{"compound": "In3 S1 Te2", "space_group": "No. 164", "system": "-0.75% biaxial strain in the (0001) plane", "method": "DFT (r2SCAN)", "volume [Å³ per atom]": 27.5}
{"compound": "zincblende CoN", "system": "-2.4% uniaxial strain along [111]", "method": "PET-OMAD-S (machine-learned potential)", "volume [Å³ per atom]": 9.2}